Within revTPSS, spinel Y2CdS4 in Fd-3m is found to have a mean atomic volume of 25.5 Å3/atom.
Within r2SCAN meta-GGA, RhCu4Al5 in C2/m is found to have a mean atomic volume of 13.9 Å3/atom.